{"compound": "vaterite-type YBO₃", "space_group": "C2/c, monoclinic", "method": "r2SCAN meta-GGA", "theoretical density [g cm⁻³]": 4.50, "ΔE vs. competing phases [meV atom⁻¹]": -83, "cohesive energy (E_coh) [eV/atom]": 7.14}
{"compound": "Rb₃AuO (rubidium gold oxide)", "space_group": "P6₃/mmc, hexagonal", "method": "r2SCAN meta-GGA", "theoretical density [g cm⁻³]": 4.66, "cohesive energy (E_coh) [eV/atom]": 2.47}
{"compound": "ScGa₄ intermetallic", "space_group": "I4/mmm, tetragonal", "system": "no spin", "method": "r2SCAN meta-GGA", "theoretical density [g cm⁻³]": 6.13, "cohesive energy (E_coh) [eV/atom]": 3.46, "D(EF) [per eV per atom]": 0.294}
{"compound": "WZn₃As₄ (tungsten zinc arsenide)", "space_group": "P1, triclinic", "method": "r2SCAN+rVV10", "theoretical density [g cm⁻³]": 7.65, "ΔE vs. competing phases [meV atom⁻¹]": 107, "cohesive energy (E_coh) [eV/atom]": 3.28, "D(EF) [per eV per atom]": 0.18}
{"compound": "PaTe2", "space_group": "P-3m1", "method": "r2SCAN+rVV10", "theoretical density [g cm⁻³]": 7.00, "ΔE vs. competing phases [meV atom⁻¹]": 74, "cohesive energy (E_coh) [eV/atom]": 4.93}
{"compound": "HfGe2N4", "space_group": "R-3m", "method": "r2SCAN meta-GGA", "theoretical density [g cm⁻³]": 7.43, "ΔE vs. competing phases [meV atom⁻¹]": 72, "cohesive energy (E_coh) [eV/atom]": 5.42}
{"compound": "alpha-V₂O₅", "method": "r2SCAN+rVV10", "theoretical density [g cm⁻³]": 3.50, "ΔE vs. competing phases [meV atom⁻¹]": 13, "cohesive energy (E_coh) [eV/atom]": 5.94, "measured": "density = 3.357 g/cm³ (rhombic, 291 K), cohesive energy = 5.56 eV per atom"}
{"compound": "HfAl3Si", "space_group": "P-4m2", "system": "no spin", "method": "r2SCAN meta-GGA", "theoretical density [g cm⁻³]": 5.66, "cohesive energy (E_coh) [eV/atom]": 4.63, "D(EF) [per eV per atom]": 0.226}